Crystal; Symmetry; System; Method; Result
InSe; Pnnm; (010) facet, slab thickness = 16.7 Å; DFT (PBE); "mean nearest-neighbor separation 2.710 Å; slab thickness between the outermost nuclei 13.77 Å; minimum interatomic distance 2.692 Å"
Al2AsSb; P3m1; (11-20) facet, slab thickness = 12.5 Å; r2SCAN meta-GGA; "mean nearest-neighbor separation 2.495 Å; slab thickness between the outermost nuclei 11.39 Å; minimum interatomic distance 2.401 Å"
chalcopyrite CuGaSe2; I-42d; (110) facet, slab thickness = 6.0 Å; DFT (PBE); "mean nearest-neighbor separation 2.399 Å; slab thickness between the outermost nuclei 4.623 Å; minimum interatomic distance 2.369 Å"
Pb3Cd2Se5; C2/m; (010) facet, slab thickness = 12.0 Å; r2SCAN meta-GGA; "mean nearest-neighbor separation 2.806 Å; slab thickness between the outermost nuclei 9.126 Å; minimum interatomic distance 2.723 Å"
ThNi; -; (100) film, about 14 Å thick, with Zr for the outermost Th; DFT (PBEsol); "mean nearest-neighbor separation 2.659 Å; thickness excluding van der Waals radii 12.07 Å; first-neighbor distance from a substitutional site to the film's host atoms 2.521 Å"
Pb2SnO3; P21/m; two-dimensional (2D) nanosheet, 1L; rev-vdW-DF2; "mean nearest-neighbor separation 2.249 Å; thickness excluding van der Waals radii 2.522 Å; cell parameter a 4.098 Å; cell parameter along the b axis 11.29 Å"
rock-salt TiC; Fm-3m; (001) facet, slab thickness = 8.6 Å; DFT (PBEsol); "mean nearest-neighbor separation 2.109 Å; slab thickness between the outermost nuclei 6.538 Å; minimum interatomic distance 2.074 Å"
alpha-quartz GeO2; P3121; (0001) facet, slab thickness = 5.8 Å; DFT (PBE); "mean nearest-neighbor separation 1.729 Å; slab thickness between the outermost nuclei 5.108 Å; minimum interatomic distance 1.662 Å"